{"compound": "monoclinic Rh6Pt", "space_group": "C2/m, no. 12", "method": "r2SCAN meta-GGA", "nearest neighbours (Rh–Rh) [Å]": 2.66, "nearest neighbours (Rh–Pt) [Å]": 2.71}
{"compound": "monoclinic Ag3HBr4", "space_group": "P2_1, no. 4", "method": "r2SCAN+rVV10", "mean Bader basin volume (Ag) [Å³]": 20.7, "mean Bader basin volume (H) [Å³]": 4.5, "mean Bader basin volume (Br) [Å³]": 31.8}
{"compound": "tetragonal LaAg4Al8", "space_group": "I4/mmm, no. 139", "method": "r2SCAN meta-GGA", "plasma frequency [eV]": 4.52, "rms Fermi velocity [×10⁵ m/s]": 7.11, "resistivity times mean free path [×10⁻¹⁶ Ω m²]": 18.3, "lowest plasma frequency [eV]": 4.45, "highest plasma frequency [eV]": 4.67, "resistivity times mean free path along best axis [×10⁻¹⁶ Ω m²]": 17.1}
{"compound": "RbZrS2F", "space_group": "P21/m", "method": "r2SCAN+rVV10", "mean Bader charge (Rb) [e]": 0.86, "mean Bader charge (Zr) [e]": 2.35, "mean Bader charge (S) [e]": -1.22, "mean Bader charge (F) [e]": -0.78}
{"compound": "monoclinic UCrGa2", "space_group": "P2_1/m, no. 11", "method": "r2SCAN meta-GGA", "sizes of spin moments (with spin-orbit coupling, U) [μB]": 0.86, "sizes of spin moments (with spin-orbit coupling, Cr) [μB]": 0.44}
{"compound": "rhombohedral NaNi2NpO6", "space_group": "R3, no. 146", "method": "r2SCAN+U shifted to the HSE06 gap", "refractive index at long wavelengths": 2.26, "electronic permittivity": 5.09, "refractive index at 589 nm": 2.40, "birefringence at long wavelengths": 0.031, "birefringence at 589 nm": 0.046, "onset of direct absorption at 1 per μm [eV]": 2.48}
{"compound": "PdGa2I4Br2Cl2", "space_group": "C2/m", "method": "r2SCAN+rVV10", "energy above hull [meV/atom]": 7, "cohesive energy [eV/atom]": 2.74, "density [g/cm³]": 4.41, "formation energy with spin-orbit coupling [eV/atom]": -0.744}
{"compound": "monoclinic Tl2Cu2NpS4", "space_group": "C2/m, no. 12", "method": "HSE06 hybrid DFT", "theoretical least direct gap [eV]": 1.77}
{"compound": "rhombohedral Na4Rh3IrS8", "space_group": "R-3m, no. 166", "method": "r2SCAN shifted to the HSE06 gap", "refractive index at long wavelengths": 2.95, "electronic permittivity": 8.70, "refractive index at 589 nm": 3.57, "birefringence at long wavelengths": 0.550, "birefringence at 589 nm": 0.759, "onset of direct absorption at 1 per μm [eV]": 1.95}
{"compound": "Ca5Ir3O12", "space_group": "P-62m", "method": "r2SCAN meta-GGA", "log moment slope with log volume": 0.09, "hydrostatic bulk modulus [GPa]": 133}
{"compound": "monoclinic Ca8Ir2Ag", "space_group": "Cm, no. 8", "method": "r2SCAN meta-GGA", "volume [Å³/atom]": 29.8}
{"compound": "cubic Mg2NiCu", "space_group": "Fm-3m, no. 225", "method": "r2SCAN meta-GGA", "shear modulus [GPa]": 40.6, "Young's modulus [GPa]": 105, "Poisson ratio": 0.30, "density [g/cm³]": 4.92, "hydrostatic bulk modulus [GPa]": 87.3, "universal anisotropy index": 3.1}
{"compound": "monoclinic Fe2RhPt8", "space_group": "C2/m, no. 12", "method": "r2SCAN with spin–orbit coupling", "magnetic anisotropy constant [MJ/m³]": 3.04, "magnetic anisotropy energy [meV per magnetic atom]": 1.5, "magnetic anisotropy field [T]": 11, "magnetic hardness parameter": 2.69, "bound on the energy product [kJ/m³]": 105, "spin magnetisation [T]": 0.73}
{"compound": "trigonal Pa2CH2", "space_group": "P-3m1, no. 164", "method": "r2SCAN meta-GGA", "mean Bader basin volume (Pa) [Å³]": 20.7, "mean Bader basin volume (C) [Å³]": 13.7, "mean Bader basin volume (H) [Å³]": 6.7}
{"compound": "rhombohedral CaMn2HfO6", "space_group": "R3, no. 146", "method": "r2SCAN+U", "energy above hull [meV/atom]": 72, "density [g/cm³]": 6.07, "formation energy with spin-orbit coupling [eV/atom]": -2.826}
{"compound": "tetragonal HfPd9Zn2", "space_group": "P4/mmm, no. 123", "method": "r2SCAN meta-GGA", "states at the Fermi level per eV per atom of its element (Hf 5d)": 0.47, "states at the Fermi level per eV per atom of its element (Pd 4d)": 0.87, "states at the Fermi level per eV per atom of its element (Zn 3d)": 0.014}
{"compound": "orthorhombic SrCoGe", "space_group": "Pnma, no. 62", "method": "r2SCAN meta-GGA", "electron effective mass [m_e]": 1.60}
{"compound": "monoclinic BaMgMoF7", "space_group": "P2_1/c, no. 14", "method": "r2SCAN+U", "mean Bader basin volume (Ba) [Å³]": 23.9, "mean Bader basin volume (Mg) [Å³]": 4.5, "mean Bader basin volume (Mo) [Å³]": 12.5, "mean Bader basin volume (F) [Å³]": 13.8}
{"compound": "tetragonal FeNiIrZn", "space_group": "I-4m2, no. 119", "method": "r2SCAN meta-GGA", "states at the Fermi level [per eV per atom]": 0.36}
{"compound": "CdFeCr4S8", "space_group": "F-43m", "method": "r2SCAN meta-GGA", "magnetic moment [μB/atom]": 0.57}
{"compound": "orthorhombic Gd4Au2O9", "space_group": "Pbcn, no. 60", "system": "155Gd Mössbauer effect", "method": "r2SCAN meta-GGA", "mean isomer shift against a source in SmPd3 [mm/s]": 0.53}
{"compound": "rhombohedral NaPbI3", "space_group": "R3c, no. 161", "method": "r2SCAN+rVV10", "electrons per atom (filled shells, Pb 6s)": 2.0, "band centre from the valence band top (filled shells, Pb 6s) [eV]": -7.10, "electrons per atom (filled shells, Pb 6p)": 1.6, "electrons per atom (filled shells, I 5p)": 5.4, "band centre from the valence band top (filled shells, I 5p) [eV]": -1.57}
{"compound": "orthorhombic SrCaCoF7", "space_group": "Pnma, no. 62", "method": "r2SCAN+U shifted to the HSE06 gap", "refractive index at long wavelengths": 1.50, "electronic permittivity": 2.26, "refractive index at 589 nm": 1.52, "birefringence at long wavelengths": 0.039, "birefringence at 589 nm": 0.045, "Abbe number": 43}
{"compound": "La3Cu2Sn3", "space_group": "Cmcm", "method": "r2SCAN meta-GGA", "field gradient Vzz (Cu) [×10²¹ V/m²]": 0.85, "field gradient's asymmetry (Cu)": 0.67, "quadrupole coupling size (Cu) [MHz]": 4.50, "highest NQR line (Cu) [MHz]": 2.41}